CrP<sub>3</sub>O<sub>9</sub> in No. 188
functional: r²SCAN+U
maximum local moment m<sub>max</sub>: 2.43 μB
μ<sub>0M</sub>: 0.00 T
E(lowest non-FM order) − E(FM): -4 meV per magnetic atom

Ag<sub>32</sub>Sn<sub>7</sub>WSe<sub>32</sub> in No. 8
functional: r²SCAN+rVV10
remark: the magnetic order is undecided
maximum local moment m<sub>max</sub>: 0.99 μB
μ<sub>0M</sub>: 0.01 T
E(lowest non-FM order) − E(FM): 0.0 meV per magnetic atom

Ag<sub>7</sub>MgAu<sub>8</sub>F<sub>32</sub> in No. 97
functional: PBE0
maximum local moment m<sub>max</sub>: 0.07 μB
μ<sub>0M</sub>: 0.02 T

Lu<sub>2</sub>MgNi<sub>9</sub> in No. 160
functional: DFT-r2SCAN
maximum local moment m<sub>max</sub>: 0.40 μB
μ<sub>0M</sub>: 0.20 T
modulus of the electron spin polarization P(E<sub>F</sub>): 49 %
E(lowest non-FM order) − E(FM): 6 meV per magnetic atom

TiAuAl in No. 194
functional: DFT-r2SCAN
maximum local moment m<sub>max</sub>: 0.83 μB
μ<sub>0M</sub>: 0.00 T
modulus of the electron spin polarization P(E<sub>F</sub>): 0.00 %
E(lowest non-FM order) − E(FM): -14 meV per magnetic atom

CaCu3V4O12 in R-3
functional: r²SCAN+U
maximum local moment m<sub>max</sub>: 0.77 μB
μ<sub>0M</sub>: 0.06 T
modulus of the electron spin polarization P(E<sub>F</sub>): 100 %

ReCo<sub>7</sub>Pd<sub>24</sub> in No. 221
functional: DFT-r2SCAN
maximum local moment m<sub>max</sub>: 2.43 μB
μ<sub>0M</sub>: 0.59 T
modulus of the electron spin polarization P(E<sub>F</sub>): 44 %
E(lowest non-FM order) − E(FM): 6 meV per magnetic atom

GdAuTe<sub>2</sub> in No. 156
functional: r²SCAN+rVV10
maximum local moment m<sub>max</sub>: 7.02 μB
μ<sub>0M</sub>: 0.00 T
E(lowest non-FM order) − E(FM): -3 meV per magnetic atom

La<sub>2</sub>CoSn<sub>4</sub> in No. 38
functional: DFT-r2SCAN
maximum local moment m<sub>max</sub>: 1.32 μB
μ<sub>0M</sub>: 0.00 T
modulus of the electron spin polarization P(E<sub>F</sub>): 0.00 %
E(lowest non-FM order) − E(FM): -23 meV per magnetic atom

ScCoGe in Pnma
functional: DFT-r2SCAN
maximum local moment m<sub>max</sub>: 1.00 μB
μ<sub>0M</sub>: 0.00 T
modulus of the electron spin polarization P(E<sub>F</sub>): 0.00 %
E(lowest non-FM order) − E(FM): -41 meV per magnetic atom

ScVO<sub>3</sub> in No. 73
functional: DFT-r2SCAN
remark: the magnetic order is undecided
maximum local moment m<sub>max</sub>: 1.55 μB
μ<sub>0M</sub>: 0.42 T
E(lowest non-FM order) − E(FM): -2 meV per magnetic atom

MnRh4In3 in P4/mmm
functional: r²SCAN+rVV10
maximum local moment m<sub>max</sub>: 4.11 μB
μ<sub>0M</sub>: 0.44 T
modulus of the electron spin polarization P(E<sub>F</sub>): 1 %
E(lowest non-FM order) − E(FM): 31 meV per magnetic atom

W<sub>3</sub>Cr in No. 225
functional: DFT-r2SCAN
maximum local moment m<sub>max</sub>: 0.50 μB
μ<sub>0M</sub>: 0.05 T
modulus of the electron spin polarization P(E<sub>F</sub>): 23 %
E(lowest non-FM order) − E(FM): 8 meV per magnetic atom

CoPd6Cu in Fm-3m
functional: DFT-r2SCAN
maximum local moment m<sub>max</sub>: 2.29 μB
μ<sub>0M</sub>: 0.40 T
modulus of the electron spin polarization P(E<sub>F</sub>): 51 %
E(lowest non-FM order) − E(FM): 29 meV per magnetic atom

Sr<sub>4</sub>Ru<sub>2</sub>O<sub>9</sub> in No. 150
functional: DFT-r2SCAN
maximum local moment m<sub>max</sub>: 1.42 μB
μ<sub>0M</sub>: 0.00 T
E(lowest non-FM order) − E(FM): -32 meV per magnetic atom

CaLaGaMoO<sub>6</sub> in No. 7
functional: r²SCAN+U
remark: the magnetic order is undecided
maximum local moment m<sub>max</sub>: 1.08 μB
μ<sub>0M</sub>: 0.19 T
E(lowest non-FM order) − E(FM): 1 meV per magnetic atom

Li2TiVO5 in P4/nmm
functional: r²SCAN+U
remark: the magnetic order is undecided
maximum local moment m<sub>max</sub>: 0.70 μB
μ<sub>0M</sub>: 0.00 T
E(lowest non-FM order) − E(FM): 0.0 meV per magnetic atom

FeCo3B4 in Pm
functional: DFT-r2SCAN
remark: the magnetic order is undecided
maximum local moment m<sub>max</sub>: 1.67 μB
μ<sub>0M</sub>: 0.20 T
modulus of the electron spin polarization P(E<sub>F</sub>): 52 %
E(lowest non-FM order) − E(FM): 1 meV per magnetic atom

LiMnI<sub>4</sub> in No. 10
functional: r²SCAN+rVV10
maximum local moment m<sub>max</sub>: 4.09 μB
μ<sub>0M</sub>: 0.24 T
modulus of the electron spin polarization P(E<sub>F</sub>): 99 %
E(lowest non-FM order) − E(FM): 22 meV per magnetic atom

LiNiBO<sub>3</sub> in No. 15
functional: r²SCAN+U
maximum local moment m<sub>max</sub>: 1.68 μB
μ<sub>0M</sub>: 0.00 T
E(lowest non-FM order) − E(FM): -2 meV per magnetic atom

TiCoNi<sub>2</sub> in No. 38
functional: DFT-r2SCAN
maximum local moment m<sub>max</sub>: 1.23 μB
μ<sub>0M</sub>: 0.23 T
modulus of the electron spin polarization P(E<sub>F</sub>): 74 %
E(lowest non-FM order) − E(FM): 24 meV per magnetic atom

L12 MnZn3 in Pm-3m
functional: DFT-r2SCAN
maximum local moment m<sub>max</sub>: 3.55 μB
μ<sub>0M</sub>: 0.00 T
modulus of the electron spin polarization P(E<sub>F</sub>): 0.00 %
E(lowest non-FM order) − E(FM): -39 meV per magnetic atom
experiment: MnZn3 (α): ordered moment = 2.5 μB (for Mn, neutron diffraction)

DyY<sub>2</sub>Ni in No. 62
functional: DFT-r2SCAN
remark: 4f moments left out
maximum local moment m<sub>max</sub>: 0.07 μB
μ<sub>0M</sub>: 0.07 T
modulus of the electron spin polarization P(E<sub>F</sub>): 6 %
E(lowest non-FM order) − E(FM): 5 meV per magnetic atom

Ba2VO4 in I4/mmm
functional: r²SCAN+U
maximum local moment m<sub>max</sub>: 0.78 μB
μ<sub>0M</sub>: 0.00 T
E(lowest non-FM order) − E(FM): -51 meV per magnetic atom

Ti<sub>3</sub>VO in No. 221
functional: DFT-r2SCAN
remark: the magnetic order is undecided
maximum local moment m<sub>max</sub>: 1.00 μB
μ<sub>0M</sub>: 0.00 T
modulus of the electron spin polarization P(E<sub>F</sub>): 0.00 %
E(lowest non-FM order) − E(FM): 0.0 meV per magnetic atom

Ti<sub>15</sub>VS<sub>32</sub> in No. 12
functional: r²SCANh
remark: the magnetic order is undecided
maximum local moment m<sub>max</sub>: 0.96 μB
μ<sub>0M</sub>: 0.01 T

Ba3TiIrO7 in Cmcm
functional: DFT-r2SCAN
remark: the magnetic order is undecided
maximum local moment m<sub>max</sub>: 0.44 μB
μ<sub>0M</sub>: 0.07 T
modulus of the electron spin polarization P(E<sub>F</sub>): 100 %
E(lowest non-FM order) − E(FM): 1 meV per magnetic atom

Sc6Mg2C in Fm-3m
functional: DFT-r2SCAN
remark: the magnetic order is undecided
maximum local moment m<sub>max</sub>: 0.04 μB
μ<sub>0M</sub>: 0.03 T
modulus of the electron spin polarization P(E<sub>F</sub>): 42 %

Fe2Co3 in I4/mmm
functional: OFR2
maximum local moment m<sub>max</sub>: 2.81 μB
μ<sub>0M</sub>: 2.26 T
modulus of the electron spin polarization P(E<sub>F</sub>): 39 %
E(lowest non-FM order) − E(FM): 92 meV per magnetic atom

NiTaO<sub>4</sub> in No. 109
functional: DFT-r2SCAN
maximum local moment m<sub>max</sub>: 0.97 μB
μ<sub>0M</sub>: 0.18 T
E(lowest non-FM order) − E(FM): 28 meV per magnetic atom

Sn7MoO16 in C2
functional: r²SCANh
maximum local moment m<sub>max</sub>: 1.07 μB
μ<sub>0M</sub>: 0.00 T
E(lowest non-FM order) − E(FM): -2 meV per magnetic atom

Nb<sub>6</sub>FeRh in No. 200
functional: DFT-r2SCAN
maximum local moment m<sub>max</sub>: 2.65 μB
μ<sub>0M</sub>: 0.00 T
modulus of the electron spin polarization P(E<sub>F</sub>): 0.00 %
E(lowest non-FM order) − E(FM): -179 meV per magnetic atom